1. uncovered Pt(111) substrate, one impact of a neutral 6.8 eV Xe atom, incident at 30° from the normal, on a line that passes 1.91 Å from Pt at the top and 0.58 Å from Pt at the top, slab at 0 K: r2SCAN molecular dynamics (remark: not checked against measurements; one trajectory, not a mean) kinetic energy of the reflected Xe 2.20 eV, share of its energy that the reflected Xe keeps 32.4 %, exit angle of the reflected Xe (from the normal) 33 degrees, scattering angle of the reflected Xe (from its incident direction) 118 degrees